Computed values

SiC(110) [F4̄3m] contacted by CsCl-type HoHg(110) by r2SCAN+rVV10 with HSE06 band edges (remark: this method failed a lab check: a barrier's change between two metals on one substrate; 4f levels left out) -> φ_Bn 0.58 eV, φ_Bp 1.64 eV
Ru(0001) on a CaWO₄(112) (scheelite structure) substrate by r2SCAN+rVV10 -> interfacial separation 1.68 Å
a-ZrO₁.₇₁N₀.₁₉ on top of 4H-SiC by dielectric-dependent PBE0 (remark: a learned potential made the glass) -> theoretical energy gap of the insulator 4.737 eV
a-Ti₀.₆Ga₀.₄O₁.₈ on top of InSb by r2SCAN (remark: a learned potential made the glass; this method failed its lab check) -> gate dielectric density 3.787 g/cc, high-frequency dielectric constant of the insulator 4.016